DFT results

compound; symmetry; system; functional; remark; incompressibility [GPa]; observed
zinc-blende GaN; F-43m; at 4 GPa; GFN1-xTB (tight binding); -; 115; GaN (wurtzite, P63mc) at ambient pressure: bulk modulus 210 GPa (300 K, adiabatic, from the measured elastic constants)
half-Heusler TaFeSb; #216; -; PBEsol; -; 195; -
Zr3Co3GeSi2; #189; -; SevenNet-0 (machine-learned potential); -; 156; -
InSn2N; P63/mmc; -; PET-OMAD-S (machine-learned potential); -; 58; -
cubic CdS; #216; -; PBE; -; 54; CdS (hexagonal, P63mc): bulk modulus 59 GPa (polycrystal, 293 K)
lonsdaleite (C); -; -; MACE-MPA-0 (machine-learned potential); -; 413; C (diamond, Fd-3m): bulk modulus 440 GPa
BaPbHf2O6; #25; -; MACE-MPA-0 (machine-learned potential); -; 153; -
HfWTi2O8; #65; -; PBEsol; doubtful; 227; -
Ga5P3As2; R3m; -; PET-OMat-S (machine-learned potential); -; 68; -
Sr2HfTiO6; #38; -; MACE-MPA-0 (machine-learned potential); -; 134; -
SnSi7C8; #156; -; PBEsol; -; 207; -
ZrTe2; Pa-3; -; r2SCAN+D3(BJ); -; 68; -